Computed values

[r2SCAN+rVV10] P6_3/mmc MoS2 (0001) on top of R-3m B6O (0001): work of separation = 0.637 J/m², shortest distance across = 2.10 Å, interface dipole = 0.308 eV